Calculated properties

We ran hybrid DFT (HSE06) on the (100) surface of In2GaAs2Sb (Imm2) (8.8 Å film) and found that its CBM depth below vacuum is 3.7 eV. When a two-dimensional crystal of TlAlBr4 (C2/m, monoclinic) (2 layers) is calculated with rev-vdW-DF2, the CBM depth below vacuum is 4.1 eV.